First-principles data

## short-circuited Ir(111)/Hf0.5Zr0.5O2(111)/Ir(111) capacitor with the film in the ferroelectric Pca2_1 phase, 6 cation planes thick, ordered alloy, fcc Ir strained to fit the film, abrupt single-domain model, polarization counted from cubic fluorite, with 1 O added for each outermost cation at its top interface, polarized away from the top interface, at the interface that the polarization points away from
r2SCAN+rVV10 results
remark: not checked against measurements
areal density of contacts between oxygen in the film and iridium in the electrode: 28.7 per nm²
minimum distance between O in the film and Ir in the electrode: 1.97 angstrom
mean interfacial bond length between film O and electrode Ir: 2.06 angstrom
areal density of contacts between hafnium in the film and iridium in the electrode: 2.2 per nm²
minimum distance between Hf in the film and Ir in the electrode: 3.60 angstrom
mean interfacial bond length between film Hf and electrode Ir: 3.60 angstrom